Calculated properties

Q: What does HSE06 hybrid DFT give for cubic iron orthogermanate (#227) (remark: without scattering by spins, k-mesh untested)?
A: The lattice thermal conductivity κ$_{a}$ at 300 K (Boltzmann transport, HSE06 hybrid functional) is 11.88 W/m-K, the HSE06-BTE κ$_{l}$ ∥ b at 300 K is 11.88 W/m-K, the κ$_{L}$ along c at 300 K (HSE06, phonon BTE) is 10.77 W/m-K, the Tr(κ$_{L}$)/3 of the isotope-pure crystal at 300 K from the phonon Boltzmann equation with HSE06 is 11.60 W/m-K and the BTE-calculated κ$_{latt}$ in the direction of easiest heat flow at 300 K (DFT-HSE06) is 11.88 W/m-K.

Q: What does HSE06 hybrid DFT give for tetragonal CuHg$_{2}$BS$_{4}$ (#82)?
A: The lattice thermal conductivity κ$_{a}$ at 300 K (Boltzmann transport, HSE06 hybrid functional) is 1.19 W/m-K, the HSE06-BTE κ$_{l}$ ∥ b at 300 K is 1.19 W/m-K, the κ$_{L}$ along c at 300 K (HSE06, phonon BTE) is 0.94 W/m-K, the HSE06 BTE mean free path Λ$_{50}$ at 50% thermal conductivity accumulation at 300 K is 55.8 nm, the Tr(κ$_{L}$)/3 of the isotope-pure crystal at 300 K from the phonon Boltzmann equation with HSE06 is 1.12 W/m-K and the four-phonon scattering fraction for heat-carrying phonons at 300 K (BTE, HSE06) is 23.9 %.